formula  space group  method  ħω_ph at 50% of cumulative ρ(77 K) [meV]
In3SbTe2  Immm  PBEsol with spin–orbit coupling  10
CsCl-type LuCd  -  r²SCAN  10
cubic TaV<sub>4</sub>W  F-43m  r²SCAN  16
orthorhombic Sr<sub>2</sub>Cu<sub>2</sub>Zn  Immm  r²SCAN  8.4